compound	space group	system	method	result	expt.
CsCl-type PdMg	Pm-3m	-	r2SCAN meta-GGA	density 6.936 g cm⁻³; mean nearest-neighbor separation 2.729 Å; unit cell dimension a 3.151 Å; Mg-site bond length averaged over the 8 nearest neighbours 2.729 Å	a = 3.12 Å (B2)
Na2TaAsO6	R-3	-	DFT (PBE)	density 6.043 g cm⁻³; mean nearest-neighbor separation 1.974 Å; unit cell dimension a 5.362 Å; c-axis lattice parameter 13.17 Å; mean first-shell distance at the Na site 2.501 Å	-
half-Heusler ErNiSb	F-43m	(001)-plane biaxial strain: -2.25%	DFT (PBEsol)	density 9.749 g cm⁻³; mean nearest-neighbor separation 2.680 Å; shortest Er–X distance (X in the first shell) 2.680 Å; longest Er bond length in the first coordination shell 2.680 Å; out-of-plane strain ε⊥ for the (001) orientation 1.202 %	-
Pb5C4Ge	R3m	-	DFT-LDA	density 9.505 g cm⁻³; mean nearest-neighbor separation 2.314 Å; unit cell dimension a 3.793 Å; c-axis lattice parameter 48.66 Å; mean first-shell distance at the Pb site 2.298 Å	-
TiGe	P4/nmm	-	DFT (PBE)	density 6.013 g cm⁻³; mean nearest-neighbor separation 2.579 Å; unit cell dimension a 3.551 Å; c-axis lattice parameter 5.279 Å; Ge-site bond length averaged over the 9 nearest neighbours 2.798 Å	TiGe (orthorhombic, Pmm2): density = 5.86 g/cm³
WO2Te	P4/mmm	-	DFT (PBE)	density 7.117 g cm⁻³; mean nearest-neighbor separation 2.119 Å; unit cell dimension a 3.805 Å; c-axis lattice parameter 5.534 Å; Te-site bond length averaged over the 2 nearest neighbours 2.767 Å	-
HfWTiN3	Imm2	-	DFT (PBEsol)	density 12.22 g cm⁻³; mean nearest-neighbor separation 2.133 Å; unit cell dimension a 3.045 Å; cell length b 4.333 Å; c-axis lattice parameter 9.312 Å; W-site bond length averaged over the 6 nearest neighbours 2.191 Å	-
NiCu4Al5	C2/m	-	DFT (PBE)	density 5.364 g cm⁻³; mean nearest-neighbor separation 2.456 Å; unit cell dimension a 12.02 Å; cell length b 4.055 Å; c-axis lattice parameter 6.816 Å; lattice angle β of the conventional cell 123.5 deg	-
NaBaZrBiO6	F-43m	(001)-plane biaxial strain: +1%	DFT (PBEsol)	density 6.340 g cm⁻³; mean nearest-neighbor separation 2.250 Å; shortest O–X distance (X in the first shell) 2.057 Å; longest O bond length in the first coordination shell 2.109 Å; out-of-plane strain ε⊥ for the (001) orientation -0.426 %	-
Cs2AgLaCl6	Fm-3m	-	DFT (PBE)	density 3.533 g cm⁻³; mean nearest-neighbor separation 3.000 Å; unit cell dimension a 11.09 Å; Ag-site bond length averaged over the 6 nearest neighbours 2.769 Å	-
PbSi5C6	P31m	-	DFT (PBEsol)	density 5.107 g cm⁻³; mean nearest-neighbor separation 1.912 Å; unit cell dimension a 5.496 Å; c-axis lattice parameter 5.216 Å; Pb-site bond length averaged over the 4 nearest neighbours 2.223 Å	-
TaNb4P5	R-3m	-	DFT (PBE)	density 7.168 g cm⁻³; mean nearest-neighbor separation 2.507 Å; unit cell dimension a 3.609 Å; c-axis lattice parameter 43.60 Å; P-site bond length averaged over the 6 nearest neighbours 2.542 Å	-
SrCaPb2O6	Imm2	-	DFT-LDA	density 7.566 g cm⁻³; mean nearest-neighbor separation 2.193 Å; unit cell dimension a 5.840 Å; cell length b 8.241 Å; c-axis lattice parameter 5.820 Å; Pb-site bond length averaged over the 6 nearest neighbours 2.156 Å	-
Hg3S2Te	P3m1	-	DFT (PBE)	density 7.312 g cm⁻³; mean nearest-neighbor separation 2.629 Å; unit cell dimension a 4.386 Å; c-axis lattice parameter 10.81 Å; Hg-site bond length averaged over the 4 nearest neighbours 2.697 Å	-
SnGeSe2	Pmn21	-	rVV10	density 5.381 g cm⁻³; mean nearest-neighbor separation 2.716 Å; unit cell dimension a 4.085 Å; cell length b 11.52 Å; c-axis lattice parameter 4.580 Å; Se-site bond length averaged over the 3 nearest neighbours 2.734 Å	-
PbHgS2	R-3m	-	DFT (PBEsol)	density 8.565 g cm⁻³; mean nearest-neighbor separation 2.803 Å; unit cell dimension a 4.046 Å; c-axis lattice parameter 19.36 Å; S-site bond length averaged over the 6 nearest neighbours 2.841 Å	-
NbW	P21/m	P = 12 GPa	DFT (PBE)	density 14.21 g cm⁻³; mean nearest-neighbor separation 2.743 Å; shortest interatomic distance involving W 2.741 Å	-
Ge2PtS4Se2	P-3m1	-	rev-vdW-DF2	density 5.699 g cm⁻³; mean nearest-neighbor separation 2.468 Å; unit cell dimension a 3.557 Å; c-axis lattice parameter 16.66 Å; Ge-site bond length averaged over the 6 nearest neighbours 2.517 Å	-
cubic indium nitride	-	-	DFT (PBE)	density 6.637 g cm⁻³; mean nearest-neighbor separation 2.187 Å; unit cell dimension a 5.052 Å; In-site bond length averaged over the 4 nearest neighbours 2.187 Å	density = 6.97 g/cm³ (cubic, X-ray), a = 4.98 Å (3C, 298 K)
SnIn2Se4	I-4m2	-	r2SCAN meta-GGA	density 5.978 g cm⁻³; mean nearest-neighbor separation 2.704 Å; unit cell dimension a 5.782 Å; c-axis lattice parameter 11.04 Å; In-site bond length averaged over the 6 nearest neighbours 2.823 Å	-
Pt7Ag	Fm-3m	-	DFT (PBEsol)	density 20.20 g cm⁻³; mean nearest-neighbor separation 2.777 Å; unit cell dimension a 7.854 Å; Ag-site bond length averaged over the 12 nearest neighbours 2.777 Å	-
WReSe2Te2	P-6m2	-	PBE+D3(BJ)	density 9.735 g cm⁻³; mean nearest-neighbor separation 2.619 Å; unit cell dimension a 3.453 Å; c-axis lattice parameter 12.94 Å; Re-site bond length averaged over the 6 nearest neighbours 2.521 Å	-
Ga2InN3	P3m1	-	DFT (PBEsol)	density 6.454 g cm⁻³; mean nearest-neighbor separation 1.968 Å; unit cell dimension a 3.290 Å; c-axis lattice parameter 8.130 Å; In-site bond length averaged over the 4 nearest neighbours 2.109 Å	-
2H-CuInO2	P63/mmc	-	DFT (PBE)	density 6.117 g cm⁻³; mean nearest-neighbor separation 1.943 Å; unit cell dimension a 3.360 Å; c-axis lattice parameter 11.68 Å; shortest interatomic distance involving Cu 1.852 Å	-